compound; symmetry; case; functional; remark; result
rosiaite-type strontium metaantimonate; -; -2.4% biaxial strain in the (0001) plane; PBE0@PBE; -; calculated smallest direct gap 5.851 eV
calomel (mercury(I) chloride); -; on the lattice of HgBr; rev-vdW-DF2; -; calculated smallest direct gap 2.785 eV
CaFe2PbO6; P4/mmm; -; PET-OMat-S (machine-learned potential); -; "polycrystalline shear modulus in the Voigt-Reuss-Hill approximation 76.20 GPa; aggregate Young's modulus Y (VRH) 191.8 GPa; elastic tensor component C11 224.1 GPa; elastic tensor component C12 86.06 GPa; elastic tensor component C13 87.40 GPa; elastic tensor component C33 221.3 GPa"
NbTi2VO8; Cmm2; -; PET-OMat-S (machine-learned potential); -; average volume per atom 11.2 Å³ per atom
Cu4InBi; P-6m2; at 8 GPa; DFT (PBE); -; density of electronic states g(E) within roughly 0.2 eV on either side of the Fermi level 0.321 states/eV per atom
InGaAlP3; P3m1; -; GFN1-xTB (tight binding); without LO-TO splitting; maximum zone-center phonon frequency (no LO-TO splitting) 388 cm-1
CuMn2BiTe4; Cm; +4.5% biaxial strain in the (010) plane; DFT (PBE); -; "distance from Bi to its farthest first-shell neighbor 3.212 Å; ε_⊥ (normal to the (010) plane) -5.083 %"
ordered Ge0.75Si0.25O2; P2; -0.75% biaxial strain in the (100) plane; HSE06@PBE; -; calculated smallest direct gap 4.588 eV